Calculated properties

Q: What does ωB97M-V//r²SCAN+rVV10 give for Sb(SiMe3)3 adsorbed on hydroxylated α-Al2O3(0001), with 15.3 bridging OH per nm² (molecular adsorption, coverage 0.73 nm⁻²) (remark: not checked against measurements)?
A: The adsorption energy (negative if bound) is -1.06 eV.

Q: What does ωB97M-V//r²SCAN+rVV10 give for N2O adsorbed on dehydrated a-SiO2 with strained, exposed Si sites and a free OH density of 1.4 nm⁻² (molecular adsorption, coverage 0.69 nm⁻²) (remark: the same calculation in r2SCAN+rVV10 missed its lab check; one small patch, and a learned potential made the glass; the surface is metastable, as it has a lower form)?
A: The adsorption energy (negative if bound) is -0.37 eV.

Task: estimate the vdW-DF2 result for SiMe3F adsorbed on bare CoSi2(111), ending in a Si-Co-Si trilayer (molecular adsorption, coverage 0.91 nm⁻²) (remark: not checked against measurements).
Answer: adsorption energy (negative if bound) -0.34 eV

Q: What does rev-vdW-DF2//r²SCAN+rVV10 give for SiH3Cl adsorbed on silicon (100)-(2×1) terminated with one Cl per dimer atom (molecular adsorption, coverage 0.85 nm⁻²) (remark: not checked against measurements)?
A: The adsorption energy (negative if bound) is -0.19 eV.